DFT results

Q: What does PBEsol give for a (113) slab of tetragonal Zr3RuC (P4/mmm)?
A: The surface energy γ is 2.18 J/m2.

Task: estimate the r2SCAN result for a (113) slab of orthorhombic Nb3W (Cmme).
Answer: surface energy γ 2.61 J/m2

Q: What does r²SCAN+rVV10 give for a (111) slab of cubic TiRuTe (F-43m) (remark: may be polar)?
A: The surface energy γ is 1.86 J/m2.

Task: estimate the r²SCAN+rVV10 result for the (112) surface of alpha-LaS2 (P21/c).
Answer: surface energy γ 0.88 J/m2

Q: What does r2SCAN give for a (104) slab of tetragonal Th3RuAsO5 (P4/nmm)?
A: The surface energy γ is 1.05 J/m2.

Q: What does PBEsol give for a (42-3) slab of monoclinic Li2Cu5S5 (C2)?
A: The surface energy γ is 0.49 J/m2.

Task: estimate the r²SCAN+rVV10 result for a (02-21) slab of rhombohedral neodymium nitride (R3m).
Answer: surface energy γ 1.67 J/m2

Q: What does r2SCAN give for a (11-20) slab of hexagonal BaCo2Al9 (P6/mmm) (non-spin-polarized)?
A: The surface energy γ is 1.51 J/m2.

Q: What does r2SCAN give for a (10-1) slab of monoclinic Ba5YO6 (C2/m)?
A: The surface energy γ is 0.41 J/m2.

Task: estimate the r²SCAN+rVV10 result for a (110) slab of orthorhombic zinc chloride (Ibam).
Answer: surface energy γ 0.10 J/m2

Task: estimate the r2SCAN result for a (210) slab of tetragonal Cs8Sb (I4/m) (remark: perhaps lowered by a distortion).
Answer: surface energy γ 0.05 J/m2

Task: estimate the r2SCAN result for a (114) slab of tetragonal Zr3CuAu5 (I4mm).
Answer: surface energy γ 1.53 J/m2

Task: estimate the r2SCAN result for a (100) slab of cubic Na4Eu(CN2)3 (Im-3m) (remark: may be polar).
Answer: surface energy γ 0.65 J/m2

Q: What does r2SCAN give for a (01-12) slab of rhombohedral CuFe4AlS8 (R3m)?
A: The surface energy γ is 0.40 J/m2.

Task: estimate the r2SCAN result for a (001) slab of tetragonal La2Rh3PdGe4 (P-4m2).
Answer: surface energy γ 1.12 J/m2

Task: estimate the r2SCAN result for a (10-14) slab of rhombohedral DyNi3Al9 (R32) (non-spin-polarized).
Answer: surface energy γ 1.77 J/m2

Q: What does r2SCAN give for a (100) slab of tetragonal Be4Si3P2Se3 (P-4m2) (remark: may be polar)?
A: The surface energy γ is 0.99 J/m2.

Task: estimate the r²SCAN+U+rVV10 result for the (30-1) surface of CuNOF6 (C2) (remark: perhaps lowered by a distortion).
Answer: surface energy γ 0.33 J/m2

Q: What does r2SCAN give for a (010) slab of orthorhombic silver gallium sulfide (Pmc21)?
A: The surface energy γ is 0.25 J/m2.

Task: estimate the r2SCAN result for a (31-3) slab of monoclinic AgCu2Sc3Se6 (C2/m).
Answer: surface energy γ 0.39 J/m2

Q: What does r²SCAN+rVV10 give for the (001) surface of CaAg2(O2)Br2 (C2/m)?
A: The surface energy γ is 0.26 J/m2.

Task: estimate the r²SCAN+U result for a (112) slab of triclinic Na5Mn2GaF12 (P-1).
Answer: surface energy γ 0.50 J/m2

Task: estimate the r²SCAN+rVV10 result for the (001) surface of CsAu9Ga16 (P4/mmm) (another cut).
Answer: surface energy γ 0.59 J/m2

Q: What does r2SCAN give for the (121) surface of Mn3Ta2O8 (I41/a)?
A: The surface energy γ is 0.97 J/m2.